First-principles data

At the HSE06 level, a neutral vacant strontium site (VSr) (site 2 of 2) in tetragonal Sr₈AsP₅ in I4̄ (supercell of 28 atoms) shows an electronic DOS in a window of about ±0.4 eV centered on the Fermi energy of 0.732 states/eV per atom. At the r2SCAN level, rhombohedral InBP₂(112̄0) in R3m (film thickness 7.3 Å) shows an E_surf of 0.16 J/m^2. According to r2SCAN, substitutional lead on the germanium site (PbGe) (site 2 of 3) in tetragonal SnGe₆Si in I4̄ (1 of 24 replaced) has an energy of substitution of 0.86 eV. At the r2SCAN+rVV10 level, the (100) surface of BaSrW2O8 in I-4m2 (3.9 Å film) shows an electron affinity (EA) of 2.10 eV. According to r2SCAN+rVV10, a neutral vacant iron site (VFe) in tetragonal Cu₂PtFe in I4̄m2 (pure-element reservoirs, 32-atom supercell) (remark: doubtful: it includes the strain energy of another functional's geometry) has a defect formation energy of 1.15 eV. At the HSE03 level, monoclinic Al₃Ga₂P₅(100) in C2 (film thickness 17.3 Å) shows a calculated E_g of 1.05 eV. At the HSE06 level, monoclinic HfLa₂CaO₆(010) in P2₁/c (film thickness 9.0 Å) shows an E_surf of 1.05 J/m^2. At the MACE-MPA-0 (machine-learned potential) level, tetragonal Al₄Ga₂AuLa in P4/mmm shows a formation energy per atom of -0.51 eV/atom. At the PBEsol level, substitutional gallium on the thallium site (GaTl) in rhombohedral TlKO₂ in R3̄m (1 of 13 replaced) shows an energy of substitution of -2.21 eV. At the HSE06+D3(BJ) level, a neutral S interstitial in TiSn3S4Se4 in Pm (24-atom cell) shows a calculated widest DOS gap near the Fermi level E_F of 0.540 eV and a calculated HOMO-LUMO energy gap ΔE_HL of 0.540 eV. According to Stillinger-Weber (force field), monoclinic Zn₂Hg₃Te₅ in C2 has a bulk modulus of 46 GPa. At the HSE06 level, Ta3Nb4N7 in P3m1 shows a formation energy per atom of -1.29 eV/atom. According to LDA, a neutral vacant sulfur site (VS) (site 8 of 10) in trigonal NbSn₃TiS₁₀ in P3m1 (supercell of 45 atoms) has an electronic DOS in a window of about ±0.4 eV centered on the Fermi energy of 0.312 states/eV per atom. According to PBEsol, orthorhombic Pd₂Nb(010) in Immm (film thickness 5.9 Å) has an electronic DOS in a window of about ±0.2 eV centered on the Fermi energy of 1.344 states/eV per atom. According to r2SCAN, a neutral vacant cadmium site (VCd) (next to 4 Te) in trigonal Cd₃Mg₃STe₅ in P3m1 (pure-element reservoirs, 48-atom supercell) (remark: doubtful) has a defect formation energy of 2.87 eV. According to DD-PBE0, substitutional manganese on the iron site (MnFe) in monoclinic FeCa₂SbO₆ in P2₁/c (1 of 4 replaced) (remark: not the ground state) has a calculated widest DOS gap near the Fermi level E_F of 2.131 eV, a calculated HOMO-LUMO energy gap ΔE_HL of 2.131 eV, a total magnetic moment per cell of 19 μ_B and a max. atomic spin moment m_s of 4.118 μ_B. According to PBEsol, a neutral vacant nickel site (VNi) (12-fold site) in monoclinic Ni₇Sc₃B₂ in C2/m (pure-element reservoirs, 36-atom supercell) has a defect formation energy of 2.49 eV. According to r2SCAN+D3(BJ)-ATM, orthorhombic Sn₂OFBr in Cmme has a cell volume per atom of 20.2 Å^3/atom. At the r2SCAN level, a neutral B interstitial in HfCrFeAl in F-43m (32-atom cell, from the pure elements) (remark: doubtful) shows a defect formation energy of 2.79 eV. At the HSE06 level, orthorhombic AgLiCs₂Br₂Cl₂ in Pmm2 shows a cell volume per atom of 33.3 Å^3/atom. At the PBEsol level, rhombohedral Ag₄GeSb₃Te₈ in R3̄m shows an electronic DOS in a window of about ±0.4 eV centered on the Fermi energy of 0.326 states/eV per atom, an arithmetic mean of the Voigt and Reuss shear moduli of 23.14 GPa, an E_VRH of 61.80 GPa, a second-order elastic constant C11 of 95.21 GPa, a second-order elastic constant C12 of 42.64 GPa and a second-order elastic constant C13 of 52.43 GPa. According to HSE06, tetragonal Fe₂YBSi in I4mm has a net magnetic moment μ of 1.11 μ_B/atom. According to HISS, hexagonal BiNaK₂(101̄0) in P6₃/mmc (film thickness 14.8 Å) has a calculated E_g of 0.00 eV. At the r2SCAN level, the neutral gold self-interstitial (Auᵢ) in monoclinic Au₈Pt₄Ca in C2/m (supercell of 26 atoms) shows an electronic DOS in a window of about ±0.4 eV centered on the Fermi energy of 0.402 states/eV per atom. According to r2SCAN, the (001) surface of HfGaAl in P4/nmm (14.0 Å film) has an E_surf of 1.66 J/m^2. At the PBEsol level, Sc3Ni3LiZn2Al3 in Imm2 shows a formation energy per atom of -0.49 eV/atom. At the SCAN+rVV10 level, a neutral Pt vacancy in NbPtS3Se in Pm (24-atom cell, from the pure elements) (remark: doubtful: it includes the strain energy of another functional's geometry) shows a defect formation energy of 0.53 eV. At the HSE06 level, rhombohedral Al₃GaInSb₅(112̄0) in R3m (film thickness 4.4 Å) shows an electron affinity (EA) of 3.49 eV. At the r2SCAN+SOC level, substitutional iridium on the rhodium site (IrRh) (14-fold site) in rhombohedral Ga₄Rh₃ in R3̄m (1 of 12 replaced) shows an energy of substitution of 0.64 eV. At the r2SCAN level, substitutional antimony on the polonium site (SbPo) in cubic Rb₂PoBr₆ in Fm3̄m (1 of 4 replaced) shows a calculated widest DOS gap near the Fermi level E_F of 1.441 eV and a calculated HOMO-LUMO energy gap ΔE_HL of 0.291 eV. At the HSE06 level, trigonal PbCoO₆At(112̄0) in P312 (film thickness 7.8 Å) shows a calculated E_g of 0.93 eV. At the r2SCAN+SOC level, Cd substituting for Li in LiNi2P2 in I4/mmm (1 in 5) shows an energy of substitution of 1.83 eV.